YSc3C2Se2 (P3m1) | r2SCAN meta-GGA | plasma frequency: 0.66 eV | rms Fermi velocity: 2.88 ×10⁵ m/s | resistivity times mean free path: 342 ×10⁻¹⁶ Ω m² | lowest plasma frequency: 0.54 eV | highest plasma frequency: 0.72 eV | resistivity times mean free path along best axis: 299 ×10⁻¹⁶ Ω m²
Dy6FeTe2 (P-62m) | r2SCAN+rVV10 | plasma frequency: 1.64 eV | rms Fermi velocity: 1.89 ×10⁵ m/s | resistivity times mean free path: 41.3 ×10⁻¹⁶ Ω m² | lowest plasma frequency: 1.24 eV | highest plasma frequency: 2.23 eV | resistivity times mean free path along best axis: 23.0 ×10⁻¹⁶ Ω m²
Cu2FeTi3S8 (R-3m) | r2SCAN meta-GGA | plasma frequency: 1.39 eV | rms Fermi velocity: 1.75 ×10⁵ m/s | resistivity times mean free path: 47.3 ×10⁻¹⁶ Ω m² | lowest plasma frequency: 1.39 eV | highest plasma frequency: 1.41 eV | resistivity times mean free path along best axis: 43.3 ×10⁻¹⁶ Ω m²
ScNiPtIn (F-43m) | r2SCAN meta-GGA | plasma frequency: 4.21 eV | rms Fermi velocity: 4.87 ×10⁵ m/s | resistivity times mean free path: 14.4 ×10⁻¹⁶ Ω m²
Y5Ir2In4 (Pbam) | r2SCAN meta-GGA | plasma frequency: 2.88 eV | rms Fermi velocity: 3.73 ×10⁵ m/s | resistivity times mean free path: 24.6 ×10⁻¹⁶ Ω m² | lowest plasma frequency: 2.00 eV | highest plasma frequency: 4.06 eV | resistivity times mean free path along best axis: 14.8 ×10⁻¹⁶ Ω m²
Co2NiZn (P4mm) | r2SCAN meta-GGA | plasma frequency: 4.53 eV | rms Fermi velocity: 3.77 ×10⁵ m/s | resistivity times mean free path: 10.1 ×10⁻¹⁶ Ω m² | lowest plasma frequency: 2.94 eV | highest plasma frequency: 5.14 eV | resistivity times mean free path along best axis: 7.66 ×10⁻¹⁶ Ω m²
Nb3Mn (Fm-3m) | r2SCAN meta-GGA | plasma frequency: 5.09 eV | rms Fermi velocity: 4.10 ×10⁵ m/s | resistivity times mean free path: 8.61 ×10⁻¹⁶ Ω m²
Ti2Te3 (R-3) | r2SCAN+rVV10 | plasma frequency: 1.35 eV | rms Fermi velocity: 1.89 ×10⁵ m/s | resistivity times mean free path: 54.7 ×10⁻¹⁶ Ω m² | lowest plasma frequency: 0.95 eV | highest plasma frequency: 1.52 eV | resistivity times mean free path along best axis: 45.2 ×10⁻¹⁶ Ω m²